First-principles data

Formula  System  Functional  Remark  Result
dissociation of adsorbed CH2CNHC into adsorbed CH2CNC and H on Ru(0001)  -  optB88-vdW//rev-vdW-DF2  the same calculation in rev-vdW-DF2 missed its lab check  activation barrier from the adsorbed reactant 1.27 eV
dissociation of adsorbed MoO2Cl into adsorbed MoO2 and Cl on Mo(111)  -  RPBE//rev-vdW-DF2  -  activation barrier from the adsorbed reactant 0.18 eV
reaction cyclo[CH(SiCl3)CHCHCHCH]* → cyclo[CH(SiCl2)CHCHCHCH]* + Cl* on Si-terminated hexagonal MoSi2(10-11)  -  rev-vdW-DF2  this method missed its lab check; the barrier may be too low, as DFT didn't follow the whole path  activation barrier from the adsorbed reactant 1.45 eV; energy of the transition state relative to the gas-phase reactant 0.07 eV
dissociation of adsorbed CHCNH2 into adsorbed CCNH2 and H on the Ni/Si-terminated NiSi(111) surface  -  rev-vdW-DF2  this method missed its lab check  activation barrier from the adsorbed reactant 1.80 eV; energy of the transition state relative to the gas-phase reactant -1.41 eV
transfer of one Cl atom from adsorbed Al(Me-amd)Cl2 to the Al/Ni-terminated NiAl(110) surface to give adsorbed Al(Me-amd)Cl  Me-amd: N,N'-dimethylacetamidinate  rev-vdW-DF2  this method missed its lab check; the saddle has no imaginary mode on a rigid slab; close to its periodic image, so may depend on the cell's size; DFT didn't follow the whole path; the top lies below the separated reactants or products  activation barrier from the adsorbed reactant 0.17 eV; energy of the transition state relative to the gas-phase reactant -1.38 eV
cleavage of hydrogen from surface-bound SiHI3, with SiI3 and H both staying adsorbed, on CoSi2(111) terminated by silicon  -  r2SCAN+rVV10//rev-vdW-DF2  the same calculation in rev-vdW-DF2 missed its lab check; the saddle is mainly another motion than the bond's breaking  activation barrier from the adsorbed reactant 0.16 eV; energy of the transition state relative to the gas-phase reactant -0.50 eV
dissociation of adsorbed CH3CH2CH2CH into adsorbed CH3CH2CH2C and H on Ir(211)  -  RPBE//rev-vdW-DF2  -  activation barrier from the adsorbed reactant 0.35 eV
Ti(C2H5)F3* → TiF3* + C2H5* on the Al-terminated γ-TiAl (110) surface  -  RPBE//rev-vdW-DF2  -  activation barrier from the adsorbed reactant 0.97 eV
surface reaction CH3Cl_ads → CH3_ads + Cl_ads on C54-type TiSi2(131) terminated by both Si and Ti atoms (axis convention a < b < c)  -  optB88-vdW//rev-vdW-DF2  the same calculation in rev-vdW-DF2 missed its lab check  activation barrier from the adsorbed reactant 0.50 eV; energy of the transition state relative to the gas-phase reactant -0.47 eV
Si(CH3)2(OH)* dissociation into Si(CH3)2* and OH* on W(110)  -  optB88-vdW//rev-vdW-DF2  the same calculation in rev-vdW-DF2 missed its lab check  activation barrier from the adsorbed reactant 0.68 eV
loss of one ligand from Rh(acac)2* to give Rh(acac)* + acac* on Rh(111)  acac: acetylacetonate  optB88-vdW//rev-vdW-DF2  the same calculation in rev-vdW-DF2 missed its lab check; DFT didn't follow the whole path  activation barrier from the adsorbed reactant 1.10 eV
reaction Ti(HN(CH3)2)(N(CH3)2)(NH2)* → Ti(N(CH3)2)(NH2)* + HN(CH3)2* on N/Ti-terminated TiN(100)  -  rev-vdW-DF2  this method missed its lab check  activation barrier from the adsorbed reactant 0.63 eV
reaction Mo(cyclo[CCHCHCHCHCH])* → Mo* + cyclo[CCHCHCHCHCH]* on Mo/N-terminated β-Mo2N(001)  -  r2SCAN+rVV10//rev-vdW-DF2  the same calculation in rev-vdW-DF2 missed its lab check  activation barrier from the adsorbed reactant 0.90 eV
the reaction Al(N(CH3)2)(Cp)* → Al(N(CH3)2)* + (Cp)* on Al/Ir-terminated IrAl(110)  -  RPBE//rev-vdW-DF2  -  activation barrier from the adsorbed reactant 0.28 eV
splitting of surface-bound SiCl2N(C(CH3)(NCH(CH3)2))(CH(CH3)2) into surface-bound SiCl2 and N,N'-diisopropylacetamidinate fragments on the Si-terminated (111) face of NiSi2  iPr-amd: N,N'-diisopropylacetamidinate  r2SCAN+rVV10//rev-vdW-DF2  the same calculation in rev-vdW-DF2 missed its lab check  activation barrier from the adsorbed reactant 1.00 eV
scission of SiHI2* into SiHI* and I* on the (011) face of IrSi terminated by Si (axes b < a < c)  -  optB88-vdW//rev-vdW-DF2  the same calculation in rev-vdW-DF2 missed its lab check  activation barrier from the adsorbed reactant 0.04 eV
CCNC(a) → C2(a) + CN(a), CoAl(110), Al/Co termination  -  RPBE//rev-vdW-DF2  -  activation barrier from the adsorbed reactant 0.87 eV
cleavage of iodine from surface-bound AlI3, with AlI2 and I both staying adsorbed, on Al3Ti(110) terminated by aluminum  -  optB88-vdW//rev-vdW-DF2  the same calculation in rev-vdW-DF2 missed its lab check; it probably has a faster way to split  activation barrier from the adsorbed reactant 0.00 eV; energy of the transition state relative to the gas-phase reactant -2.37 eV
dissociation of adsorbed CH3CH2CH3 into adsorbed CH3CHCH3 and H on the Co/Si-terminated CoSi(100) surface  -  rev-vdW-DF2  this method missed its lab check  activation barrier from the adsorbed reactant 0.70 eV; energy of the transition state relative to the gas-phase reactant 0.22 eV
surface reaction SiFN(CH3)2(a) → N(CH3)2(a) + SiF(a) over Ni-terminated Ni2Si(100) (δ phase, axes b < a < c)  -  rev-vdW-DF2  this method missed its lab check  activation barrier from the adsorbed reactant 1.12 eV